## Rh2Si [Pnma], 0.2 at.% excess Si
PBEsol + dilute-defect thermodynamics results
remark: the same calculation in r2SCAN missed its lab check on diffusion in compounds; a lower path may exist
E$_{a}$,eff(V_Si, ∥b, 300 °C), formation + migration: 6.35 eV
Q$_{eff}$ ∥ b (300 °C, Rh antisite-vacancy pair, formation + migration): 10.09 eV
total effective activation energy along b for diffusion by vacancy pairs (divacancies) at 300 °C, formation plus migration: 5.15 eV

## 4H-carborundum, point defect Sn$_\text{C}$, site 2b, first coordination shell 4 × Si, average site–Si distance 1.88 Å
DD-RSH-CAM results
d$_{NN}$(Sn–Si) at q = 0: 2.28 angstrom
off-center displacement of Sn (charge state 0): 0.01 angstrom

## S + W system (two neutral atoms in free space), head-on impact, CM-frame energies, lowest electronic state obtained
scalar-relativistic Hartree-Fock results
remark: not checked against measurements
distance of closest approach at 1000 eV: 0.581 angstrom
distance of closest approach at 3000 eV: 0.4104 angstrom

## surface pair a-Si$_{3}$N$_{4}$ (NH$_{2}$ at 4.3 nm⁻², NH at 4.3 nm⁻²) versus a-SiO$_{2}$ (OH at 4.1 nm⁻²), initial uptake of Mo(CO)6 with no inhibitor, precursor partial pressure 10 Pa
transition-state theory on r2SCAN+rVV10 (no better than guessing on published processes) results
remark: this method missed its lab check on sticking probabilities; first steps on ideal surfaces, not a film's selectivity; one patch of a glass that a learned potential made; the slab has a lower form; this approach missed its lab check on selectivity
log10 of the uptake rate ratio of Si$_{3}$N$_{4}$ to SiO$_{2}$ at 150 °C: -1.9
log10 of the uptake rate ratio of Si$_{3}$N$_{4}$ to SiO$_{2}$ at 250 °C: -1.5
log10 of the uptake rate ratio of Si$_{3}$N$_{4}$ to SiO$_{2}$ at 350 °C: -1.2

## pristine (111) face of Cu$_{2}$O, ordered monolayer of the phosphonic acid C4H11O3P (R-PO(OH)2 → RPO3H* + H*, R = butyl, H* on a surface anion)
BEEF-vdW on rev-vdW-DF2 geometries results
remark: not checked against measurements; a non-stoichiometric surface may be more stable; a small difference, which magnifies errors; at one density or more, not every molecule is bonded to the surface; at one density or more, protons moved, so the layer isn't quite the equation's product; at one density or more, includes a rearrangement of the surface
energy change per molecule added on taking the packing density from 3.23 to 4.84 per nm² (negative if energy is released): -1.0 eV

## bare m-ZrO$_{2}$(-111) surface, etch step *ZrBr + HBr(g) → *ZrBr-Br + H (on 1 O) (HBr splitting its H-Br bond; once the site has reacted with 1 HBr), 1.33 nm^2 surface supercell
HSE06-D3(BJ)//r2SCAN+rVV10 results
remark: not checked against measurements; a barrierless path may exist; a higher saddle may lie on the way; other bonds change too; the product isn't quite the equation's; the saddle covers only a later part of the step; the saddle covers only part of the step
backward reaction barrier: 0.74 eV

## ZrSiO4 [I41/amd], interstitial H, in its lowest form at each charge
DD-r2SCAN results
remark: not checked against measurements
charge-state +1 relaxation volume, Fermi level pinned to the valence band edge: 1.9 Å^3
relaxation volume in charge state +1 with the Fermi level at the conduction band minimum: 6.2 Å^3
rate of change of the formation energy with equibiaxial tensile strain in (001), charge +1, Fermi level at the top of the valence band: -43 meV/%
dE_f/dε for uniaxial stress ∥ [100] (ε > 0 in tension, q = +1, E$_{F}$ = E$_{VBM}$, min. over orientations): -53 meV/%
formation energy change per unit tensile strain under [100] uniaxial stress, highest value over orientations, q = +1, E$_{F}$ at the valence band maximum: 12 meV/%

## Ru(EtCp)2 adsorbed on Ru(0001), with a quarter layer of O in hcp hollows (2×2), molecular adsorption, coverage 0.99 nm⁻²
r2SCAN+rVV10 results
Bader net charge on the adsorbed molecule or its fragments: 0.10 e
adsorption-induced work function change: -1.32 eV

## a-InGaZnO$_{4}$ (cooling rate 3 K/ps), O atom (bonded to 2 In and 2 Zn at 2.03 to 2.21 Å), defect-free, melt-quenched sample 5
r2SCAN meta-GGA results
remark: such values missed their lab check; a learned potential made the glass
¹⁷O quadrupolar coupling constant C_Q: 3.20 MHz
EFG asymmetry parameter η: 0.40

## SiCl$_{4}$* on Ir(111)
RPBE//rev-vdW-DF2 results
remark: the same calculation in rev-vdW-DF2 missed its lab check
surface binding energy of the adsorbate, E$_{b}$ (negative if bound): 0.40 eV
ΔE$_{form}$ with HCl, SiH$_{4}$ and H$_{2}$ gases as the energy reference: -2.35 eV

## Cr + Au system (two neutral atoms in free space), lowest electronic state obtained, classical binary collision, repulsive part of the potential only, chromium on gold at rest, incident energy in the lab frame
scalar-relativistic r2SCAN results
remark: not checked against measurements
nuclear stopping power per unit atomic number density at 126 eV: 183 eV Å²
nuclear stopping power per unit atomic number density at 379 eV: 349 eV Å²
nuclear stopping power per unit atomic number density at 1264 eV: 662 eV Å²
nuclear stopping power per unit atomic number density at 3792 eV: 1090 eV Å²

## formation of EtCp_ads and H_ads from EtCpH_ads on the Rh(111) slab, EtCpH: 1-ethylcyclopentadiene
RPBE//rev-vdW-DF2 results
forward activation barrier from the adsorbed reactant: 0.36 eV
apparent activation barrier, referenced to the gas-phase reactant: -0.15 eV

## rhodium aluminide [No. 221], point defect Ru$_\text{Rh}$
r2SCAN + defect scattering theory results
remark: not checked against measurements
specific residual resistivity (dilute limit): 1.02 μΩ cm per at.%

## amorphous In-Ga-Zn oxide (In:Ga:Zn = 4:2:3), O atom (bonded to 1 In and 2 Ga; 3.12 Å from the defect) at interstitial H (charge -1; as H on metal; nearest metals Zn at 1.7 Å, In at 2.0 Å, Zn at 2.4 Å, Ga at 3.2 Å and In at 3.2 Å)
r2SCAN meta-GGA results
remark: such values missed their lab check; a learned potential made the glass; usually not the lowest form at this charge
¹⁷O quadrupolar coupling constant C_Q: 5.21 MHz
EFG asymmetry parameter η: 0.30

## amorphous In-Ga-Zn oxide (In:Ga:Zn = 2:2:1), Zn atom (neighbours O at 1.99, 2.03, 2.05, 2.09 and 2.44 Å; nearest metal Zn at 2.97 Å), defect-free, quenched sample 6
r2SCAN ΔSCF results
remark: not checked against measurements; a learned potential made the glass
ΔBE(Zn 2p) relative to the Zn mean in the defect-free film: 0.11 eV

## Cl-adsorbed RuAl(110) (θ = 4.0 Cl/nm², initially adsorbate-free surface), 1.00 nm^2 surface supercell
RPBE//r2SCAN+rVV10 results
remark: r2SCAN+rVV10 missed its lab check on level shifts; r2SCAN+rVV10's magnetism here may be an artefact
surface work function: 4.79 eV
change in surface work function compared with the surface before modification: 0.21 eV

## baddeleyite-type hafnium(IV) oxide, point defect Ir$_\text{i}$, spin magnetic moments of 1 and 0 μB in charge states +2 and +1, respectively
HSE06 hybrid DFT results
remark: the host also self-traps holes; such barriers missed their lab check, and real ones can be far lower
hole capture barrier from Marcus theory (initial charge state +1): 0.50 eV

## TiN [Fm-3m], Cl on N's site at the coherent twin boundary through the cations on (111)
r2SCAN meta-GGA results
Bader charge of Cl at the site nearest the fault plane: -0.90 e
d$_{min}$(Cl–X) at the site nearest the fault plane, X = any neighboring atom: 2.36 angstrom
net atomic charge of Cl from Bader analysis, far from the fault: -0.87 e
Cl nearest-neighbour distance far from the fault plane: 2.38 angstrom
relaxation volume at a bulk-like site far from the fault plane: 11.9 Å^3

## AlBr adsorbed on Mo(110)
detailed balance with unit sticking on optB88-vdW//rev-vdW-DF2 results
remark: the same calculation in rev-vdW-DF2 missed its lab check on binding energies; some starts fell apart, so it may be short-lived
log10 of the desorption rate constant in s⁻¹ at 200 °C: -12.1
log10 of the desorption rate constant in s⁻¹ at 300 °C: -7.2
log10 of the desorption rate constant in s⁻¹ at 400 °C: -3.9

## SiH4 adsorbed on AlN(10-10), with one OH on each top Al and one H on each top N, coverage 1.08 per nm², intact
r2SCAN+rVV10 results
remark: the surface is metastable, as it has a lower form
nearest nonbonded approach of adsorbate Si to surface O: 3.25 angstrom
largest Δr(Si–H) upon adsorption: 0.002 angstrom

## a-InGaZnO (In:Ga:Zn = 5:1:3), In atom (bonded to 5 O at 2.05 to 2.23 Å), defect-free, melt-quenched sample 3
r2SCAN meta-GGA results
remark: such values missed their lab check, which had only other elements; a learned potential made the glass
C_Q(¹¹⁵In): -163 MHz
EFG asymmetry parameter η: 0.71

## zinc monoxide, point defect Fe$_\text{Zn}$, charge +1, spin 5/2, about C3v symmetry, nucleus: Zn with 4 O at 1.95 to 2.03 Å, 3.26 Å from the atom with the most spin, mean of 9 alike
DD-PBE0 on HSE06 geometries results
⁶⁷Zn quadrupolar coupling constant C$_{Q}$: 11.1 MHz
net unpaired spin inside the atomic Voronoi polyhedron: 0.005 electrons

## wurtzite CdS [P63mc], N on S's site
DD-RSH-CAM results
remark: this method missed its lab check
(3+/2+) charge transition level above the VBM: 0.53 eV
(3+/2+) charge transition level below the CBM: 2.28 eV
(0/-) charge transition level above the VBM: 1.17 eV
(0/-) charge transition level below the CBM: 1.64 eV

## elemental silicon, Ag$_\text{Si}$–H$_\text{i}$ center, charge +1, spin 1/2, about C1 symmetry, nucleus: Si with 4 Si at 2.35 to 2.36 Å, 3.74 Å from the atom with the most spin
PBEsol on HSE06 geometries results
net unpaired spin inside the atomic Voronoi polyhedron: 0.028 electrons